DFT results

* HfZrO4 (Pc), Ta on Hf's site next to interstitial H, polar orthorhombic phase, Hf and Zr in alternate (001) planes, charge 0, C1 symmetry: r²SCAN d(H–Ta) at the defect 1.783 Å, total spin moment m_spin 0 μB